According to DFT (PBEsol), TaSi4C5 in P3m1 has a density of states within about 0.2 eV of the Fermi level of 0.285 states/eV per atom.

According to DFT (r2SCAN), AlIn$_{2}$Sc in I$\bar{4}$m2 (remark: without LO-TO splitting) has a highest zone-center phonon of 227 cm⁻¹.

At the r²SCAN-L level, ZnCdMgO$_{3}$ in P3m1 (-0.75% uniaxial strain along [1-100]) shows a calculated band gap of 0.73 eV.

According to r²SCAN+rVV10, L12 Ni$_{3}$Ge (-0.8% uniaxial strain along [111]) has a volume of 10.9 Å³ per atom.

At the vdW-DF-cx level, GaIr$_{3}$ in P4/mmm shows a density of states within about 0.2 eV of the Fermi level of 0.871 states/eV per atom and a mean Fermi velocity of 4.305 10⁵ m/s.

At the DFT (PBEsol) level, CuS in P4$_{2}$/mmc shows a density of states within about 0.4 eV of the Fermi level of 0.388 states/eV per atom and a highest zone-centre vibration of the computed cell of 350.2 cm⁻¹.

According to PET-MAD-S 1.6 (machine-learned potential), CuPtMg$_{2}$ in Fm$\bar{3}$m has a lowest optical phonon at the zone centre (negative if imaginary) of 100.8 cm⁻¹.

According to r²SCAN+D3(BJ)-ATM, ZnAl2O4 spinel in Fd-3m (-1% biaxial strain in the (110) plane) has a lowest optical phonon at the zone centre (negative if imaginary) of 195.4 cm⁻¹, a mean electronic relative permittivity of 3.207 and a long-wavelength refractive index (mean over directions) of 1.791. As measured, unstrained ZnAl2O4 (gahnite, Fd-3m) has a refractive index of 1.8 (at 589 nm, approximate value).